DFT results

At the HSE06-D3(BJ)//r²SCAN+rVV10 level, the reaction N-H* + SiH3(NiPr2) → N-SiH3* + HNiPr2 (first ligand exchange) on aminated monoclinic HfO2(001), with 3.8 bridging NH2 and 3.8 bridging OH per nm² (1.06 nm² cell) (remark: not checked against measurements) shows a ΔE_ads of the pre-reaction complex (negative when bound) of -0.90 eV, a reaction energy from separated reactants to separated products of 0.52 eV, an E(separated products) − E(separated reactants) at the best site found of -0.36 eV, a reaction energy from isolated reactants to adsorbed products (before desorption) of -0.54 eV and an energy of desorption of the volatile reaction product of 1.06 eV.
According to rev-vdW-DF2//r²SCAN+rVV10, the etch step (*Ge)2(*SiF)GeF + F2(g) → (*Ge)(*SiF)GeF2 + *GeF (F2 breaking the Ge-Ge back bond) on Si0.5Ge0.5(100)-(2×1) with its dimer atoms each bearing one F (1.22 nm² cell) (remark: not checked against measurements; one random arrangement of the alloy) has a ΔE_ads before reaction (negative if bound) of -0.19 eV.
According to rev-vdW-DF2//r²SCAN+rVV10, the reaction O-W(NtBu)2(NMe2)* + N2H4 → O-W(NtBu)2(NHNH2)* + HNMe2 (co-reactant's ligand exchange; following O-H* + W(NtBu)2(NMe2)2 → O-W(NtBu)2(NMe2)* + HNMe2; the grafted W is bonded to one O of the surface) on α-cristobalite SiO2(101) at a hydroxyl coverage of 4.9 nm⁻² (one OH per silanol Si) (1.63 nm² cell) (remark: not checked against measurements) has a ΔE_ads of the pre-reaction complex (negative when bound) of -0.77 eV, a reaction energy from separated reactants to separated products of 0.14 eV, an E(separated products) − E(separated reactants) at the best site found of -0.14 eV, a reaction energy from isolated reactants to adsorbed products (before desorption) of -0.49 eV and an energy of desorption of the volatile reaction product of 0.62 eV.
According to HSE06-D3(BJ)//r²SCAN+rVV10, the etch step (*Ge)2(*GeH)Ge(OH) + H2O(g) → (*Ge)2Ge(OH)2 + *GeH2 (H2O breaking the Ge-Ge dimer bond) on Ge(100)-(2×1), with one OH and one H on each dimer, and every OH on the same side of the row (at the Ge that starts bonded to O at 1.80, Ge at 2.44, Ge at 2.45 and Ge at 2.51 Å, whose 2.51 Å bond breaks, 1.28 nm² cell) (remark: not checked against measurements) has a ΔE_ads prior to reaction (< 0 when bound) of -0.62 eV and a relative energy of the product (separated reactants = 0) of -0.08 eV.
According to RPBE//r²SCAN+rVV10, the ligand transfer F* + Hhfac → hfac* + HF, which hands hfac to the added Ga atom (originally bonded to 6 F) on GaF3 (01-12) with one GaF3 unit added (2.01 nm² cell) (remark: not checked against measurements) has a ΔE_ads before reaction (negative if bound) of 0.74 eV and a reaction energy ΔE = E(separated products) − E(separated reactants), lowest-energy surface structure found of 0.12 eV.
According to ωB97M-V//r²SCAN+rVV10, the reaction N-H* + Ni(iPr-amd)2 → N-Ni(iPr-amd)* + HiPr-amd (first ligand exchange; iPr-amd = N,N'-diisopropylacetamidinato) on (0001) surface of β-Si3N4 covered by 6.0 NH2 and 6.0 NH per nm² (1.50 nm² cell) (remark: not checked against measurements) has an adsorption energy of the reactant before it reacts (negative values mean binding) of -1.06 eV, a reaction energy from separated reactants to separated products of 0.73 eV, an energy of the separated products relative to the separated reactants, at the best site found of -0.05 eV, a reaction energy from separated reactants to adsorbed products, before desorption of -0.70 eV and a desorption energy of the volatile product of 1.44 eV.
According to RPBE//r²SCAN+rVV10, the etch step CCl4(g) → CCl3 (on 1 Si) + Cl (on 1 Si) (CCl4 breaking its C-Cl bond) on bare Si(111)-(2×2) with adatoms and rest atoms (1.54 nm² cell) (remark: not checked against measurements) has a ΔE_ads before reaction (negative if bound) of 0.21 eV and an energy of reaction, separated reactants to product of -2.79 eV.
According to r²SCAN+rVV10, the reaction O-H* + Si2Cl6 → O-Si(SiCl3)Cl2* + HCl (first ligand exchange; SiCl3 = trichlorosilyl) on hydroxylated wurtzite ZnO(10-10) with 3.0 terminal OH, 3.0 bridging OH and 3.0 H2O per nm² (1.34 nm² cell) (remark: not checked against measurements; that state lies past the path's highest saddle) has an adsorption energy of the reactant before it reacts (negative values mean binding) of -1.12 eV.
At the rev-vdW-DF2//r²SCAN+rVV10 level, the ligand transfer Cl* + CH3COOH → CH3COO* + HCl, which hands CH3COO to a top Cu atom (originally bonded to 3 Cl) on CuCl(110) (1.60 nm² cell) (remark: not checked against measurements; the whole slab distorted, so it may not be the real surface) shows a ΔE_ads before reaction (negative if bound) of -0.63 eV and a reaction energy ΔE = E(separated products) − E(separated reactants), lowest-energy surface structure found of 0.52 eV.
According to ωB97M-V//r²SCAN+rVV10, the ligand transfer F* + SiF3Cl → Cl* + SiF4, which hands Cl to a top Ga atom (originally bonded to 3 F and 2 O) on (010) surface of fluorinated β-Ga2O3, 11.6 F atoms/nm² (1.37 nm² cell) (remark: not checked against measurements; the surface is metastable, as it has a lower form) has a ΔE_ads before reaction (negative if bound) of -0.87 eV and a reaction energy from the separated reactants to the adsorbed products, before desorption of -0.63 eV.
At the rev-vdW-DF2//r²SCAN+rVV10 level, the reaction Hf(NMe2)4 → Hf(NMe2)3* + NMe2* (dissociative adsorption) on clean (110) surface of Ta (1.23 nm² cell) (remark: not checked against measurements) shows an adsorption energy of the reactant before it reacts (negative values mean binding) of -2.85 eV, a product energy referenced to the separated reactants of -2.36 eV and a reaction energy relative to the separated reactants, product at the best site found of -3.08 eV.
According to ωB97M-V//r²SCAN+rVV10, the reaction O-H* + AlMe2(OiPr) → O-AlMe(OiPr)* + CH4 (first ligand exchange) on hydroxylated anatase TiO2(001) with 4.7 terminal OH/nm² (1.28 nm² cell) (remark: not checked against measurements) has an adsorption energy of the reactant before it reacts (negative values mean binding) of -2.32 eV, a reaction energy from separated reactants to separated products of -3.03 eV, an energy of the separated products relative to the separated reactants, at the best site found of -3.41 eV, a reaction energy from separated reactants to adsorbed products, before desorption of -3.21 eV and a desorption energy of the volatile product of 0.18 eV.
At the HSE06-D3(BJ)//r²SCAN+rVV10 level, the etch step (*Si)3CH + NF2(g) → (*Si)3C• + NHF2(g) (NF2• taking H) on H-covered 4H-SiC(000-1) with one adatom bound to each topmost C (0.98 nm² cell) (remark: not checked against measurements; its electronic state is in doubt; on the hexagonally stacked one of this polytype's two terraces) shows a ΔE_ads prior to reaction (< 0 when bound) of -0.13 eV.
At the r²SCAN+rVV10 level, the reaction SiH2Cl2(g) + H* → SiH2Cl* + HCl(g) (exchange with a surface group; the molecule's Cl atom bonds to the surface group's H atom, and the rest of the molecule stays on the surface) at a surface N atom on hydrogen-covered GaN(000-1) (H on three top atoms in four, 1.05 nm² cell) (remark: not checked against measurements) shows an adsorption energy of the reactant before it reacts (negative values mean binding) of -1.67 eV and a reaction energy from separated reactants to separated products of 0.28 eV.
At the HSE06-D3(BJ)//r²SCAN+rVV10 level, the ligand transfer F* + GeCl4 → Cl* + GeFCl3, which hands Cl to a top Mg atom (originally bonded to 5 F) on MgF2(110) (1.58 nm² cell) (remark: not checked against measurements) shows a ΔE_ads before reaction (negative if bound) of -0.84 eV.
According to RPBE//r²SCAN+rVV10, the reaction N-AlMe(OiPr)* + NH2 → N-Al(NH2)(OiPr)* + Me (ligand's substitution by a radical; following N-H* + AlMe2(OiPr) → N-AlMe(OiPr)* + CH4; the grafted Al is bonded to one N and one NH2 of the surface) on AlN(10-10) with Al-NH2 and N-H surface groups, one on each top Al and N atom (0.93 nm² cell) (remark: not checked against measurements) has an adsorption energy of the reactant before it reacts (negative values mean binding) of 0.02 eV, a reaction energy from separated reactants to separated products of -1.16 eV, a reaction energy from separated reactants to adsorbed products, before desorption of -1.07 eV and a desorption energy of the volatile product of -0.09 eV.
At the r²SCAN+rVV10 level, the ligand transfer F* + Zn(C2H5)2 → C2H5* + ZnF(C2H5), which hands C2H5 to a top Al atom (originally bonded to 5 F) on amorphous AlF3 (a-AlF3) (1.39 nm² cell) (remark: not checked against measurements; one site of one small amorphous model) shows a ΔE_ads before reaction (negative if bound) of -1.04 eV, a reaction energy from the separated reactants to the separated products of 0.70 eV, a reaction energy from the separated reactants to the adsorbed products, before desorption of -0.03 eV and an energy to desorb the gaseous product of 0.73 eV.
At the HSE06-D3(BJ)//r²SCAN+rVV10 level, the reaction Ga(C2H5)3(g) + H* → Ga(C2H5)2* + C2H6(g) (exchange with a surface group; the molecule's C atom bonds to the surface group's H atom, and the rest of the molecule stays on the surface) at a surface N atom on hydrogen-covered InN(000-1) (H on three top atoms in four, 1.30 nm² cell) (remark: not checked against measurements) shows an adsorption energy of the reactant before it reacts (negative values mean binding) of -2.18 eV, a reaction energy from separated reactants to separated products of -1.02 eV, a reaction energy from separated reactants to adsorbed products, before desorption of -1.38 eV and a desorption energy of the volatile product of 0.36 eV.
According to RPBE//r²SCAN+rVV10, the reaction GeH4(g) → GeH3* + H* (dissociative adsorption; GeH3 goes to the In atom and H to the P atom) at two bonded surface atoms (bare In and bare P) on clean InP(110) surface (1.47 nm² cell) (remark: not checked against measurements) has an adsorption energy of the reactant before it reacts (negative values mean binding) of 0.09 eV, a product energy referenced to the separated reactants of 0.14 eV and a reaction energy relative to the separated reactants, product at the best site found of -0.33 eV.
According to ωB97M-V//r²SCAN+rVV10, the ligand transfer F* + Ga(NMe2)3 → NMe2* + GaF(NMe2)2, which hands NMe2 to a top Al atom (originally bonded to 3 O and 3 F) on F-terminated α-Al2O3(0001) (15.3 F/nm²) (1.37 nm² cell) (remark: not checked against measurements) has a ΔE_ads before reaction (negative if bound) of -0.72 eV and a reaction energy ΔE = E(separated products) − E(separated reactants), lowest-energy surface structure found of 1.17 eV.
At the HSE06-D3(BJ)//r²SCAN+rVV10 with a ωB97M-V cluster correction level, the etch step (*C)3CH + H2O(g) → (*C)2CH(OH) + *CH (H2O breaking the C-C back bond) on diamond(111), with one H on each top C atom (0.88 nm² cell) (remark: not checked against measurements) shows a ΔE_ads prior to reaction (< 0 when bound) of -0.10 eV and a relative energy of the product (separated reactants = 0) of 5.43 eV.
According to rev-vdW-DF2//r²SCAN+rVV10, the etch step CH3Cl(g) → CH3 (on 3 Ti) + Cl (on 3 Ti) (CH3Cl breaking its C-Cl bond) on bare TiN(111), ending in Ti (0.93 nm² cell) (remark: not checked against measurements; its electronic state is in doubt; r2SCAN+rVV10's magnetism here may be an artefact) has a ΔE_ads before reaction (negative if bound) of -0.67 eV and an energy of reaction, separated reactants to product of -4.61 eV.
At the RPBE//r²SCAN+rVV10 level, the etch step CHF3(g) → CHF2 (on 1 O) + F (on 1 Ge) (CHF3 breaking its C-F bond) on GeO2(110) (rutile, P4_2/mnm, clean surface) (1.07 nm² cell) (remark: not checked against measurements; sensitive to the slab's thickness) shows a ΔE_ads prior to reaction (< 0 when bound) of 0.18 eV and a relative energy of the product (separated reactants = 0) of -0.54 eV.